First-principles data

With ωB97X-D3(BJ), we obtain for gaseous AlBr3(CO)⁻ (doublet, anion of: tribromo(carbonyl)aluminium) a largest Br–Al–C bond angle of 116 deg.